Computed values

Q: What does DFT-r2SCAN give for calcium nickel hydride (CaNi₂H₂) in I4/mmm?
A: The density is 4.62 g cm⁻³, the energy relative to competing phases is 161 meV per atom, the cohesive energy (E_coh) is 3.45 eV per atom and the DOS(E_F) is 0.31 per eV per atom.

Task: estimate the DFT-r2SCAN result for tantalum rhenium silicide (Ta₂ReSi) in P4₂/nbc.
Answer: ΔE_f -0.40 eV per atom

Q: What does DFT-r2SCAN give for Zr2FePd in Fm-3m?
A: The bulk modulus B is 132 GPa.

Q: What does DFT-r2SCAN give for yttrium boride (Y₅B) in Cmcm?
A: The largest atomic magnetic moment is 0.05 μ_B, the μ_0M is 0.00 T, the absolute value of the spin polarization at E_F is 0.00 % and the magnetic energy difference ΔE = E_other − E_FM (lowest-energy other order) is -32 meV per magnetic atom.

Q: What does DFT-PBEsol give for scandium iron carbide (ScFeC₂) in P6₃/mmc?
A: The largest atomic magnetic moment is 1.35 μ_B, the μ_0M is 0.43 T, the absolute value of the spin polarization at E_F is 5 % and the magnetic energy difference ΔE = E_other − E_FM (lowest-energy other order) is 7 meV per magnetic atom.

Task: estimate the r2SCAN+U result for Ag7Mg7Fe3AlO3F27 in P3.
Answer: noncollinear stabilization energy relative to the most stable collinear configuration 18.9 meV per magnetic atom, non-collinear energy gain ΔE at fixed cell and atomic positions 21.3 meV per magnetic atom, noncoplanar stabilization energy relative to the most stable coplanar or collinear spin configuration 0.0 meV per magnetic atom, E(trial's own order) − E(lowest order found, collinear or not) 18.9 meV per magnetic atom, angle between moments on the nearest non-collinearly aligned neighbours 120 ° and net magnetic moment per magnetic atom with unconstrained spin directions 0.00 μ_B

Task: estimate the r2SCAN+rVV10 result for Mg₅P₂Te₂ in P-3m1.
Answer: density 3.16 g cm⁻³, energy relative to competing phases 142 meV per atom and cohesive energy (E_coh) 3.12 eV per atom

Q: What does HSEsol give for Cs₂SnGeCl₆ in R3m?
A: The ΔE_f is -1.48 eV per atom.